First-principles data

r²SCAN gives CaAgAu [No. 12] a Ca 3d PDOS at E_F (states/eV/Ca atom) of 0.29, an Ag 4d PDOS at E_F (states/eV/Ag atom) of 0.027 and an Au 5d PDOS at E_F (states/eV/Au atom) of 0.043.
r²SCAN gives LaAgIn₂ [No. 63] a La 5d PDOS at E_F (states/eV/La atom) of 0.95, a La 4f PDOS at E_F (states/eV/La atom) of 0.079, an Ag 4d PDOS at E_F (states/eV/Ag atom) of 0.085, an In 5s PDOS at E_F (states/eV/In atom) of 0.062 and an In 5p PDOS at E_F (states/eV/In atom) of 0.36.